TiTaO₄ (space group P-42₁m, tetragonal) by hybrid DFT (HSE06) => net magnetic moment μ 0.00 μ_B/atom
Mg₂Fe₃GeSi₂N₈ (space group P1, triclinic) by DFT (r2SCAN) => shear modulus G 85 GPa, Young's modulus (Y) 221 GPa
AgCrOF₄ (space group P4/n, tetragonal) by DFT (r2SCAN) => net magnetic moment μ 0.00 μ_B/atom
BiSiSe2 (space group R-3m) by r2SCAN+rVV10 => ω_p (E ∥ a) 5.24 eV, plasma frequency ω_p along b 5.24 eV, intraband plasma frequency for c-axis polarisation 4.23 eV, maximum plasma frequency over all directions 5.24 eV
SrZrN₂ (space group R-3m, rhombohedral), temperature: 300 by DFT (r2SCAN) => largest eigenvalue of κ_lat (r2SCAN, phonon BTE, T = 300 K) 4.86 W m-1 K-1, mean κ_lat at room temperature with no phonon–isotope scattering (r2SCAN phonon BTE) 4.48 W m-1 K-1, r2SCAN BTE 4ph share of heat-carrying phonon scattering at room temperature 24.6 %, thermal-conductivity-weighted median phonon mean free path at room temperature from r2SCAN BTE calculations 5.0 nm, r2SCAN-BTE κ_l ∥ a at room temperature 4.86 W m-1 K-1, BTE-calculated b-direction phonon thermal conductivity κ_ph at room temperature in r2SCAN 4.86 W m-1 K-1
majindeite (Mg₂Mo₃O₈), (11-20)-oriented surface by r2SCAN+U => E_surf 1.49 J/m²
Zr2CI2 (space group R-3m) by the Boltzmann equation for a metal (r2SCAN, scaled by Ziman's formula, with PBEsol's spin-orbit correction) => electrical resistivity due to phonon scattering at 77 K in the Ziman approximation, using r2SCAN with any correction for spin-orbit interaction 5.11 μΩ·cm
ThHf₃Zr₄TeS₂₃ (space group Pm, monoclinic) by r2SCAN+rVV10 => bulk modulus 40 GPa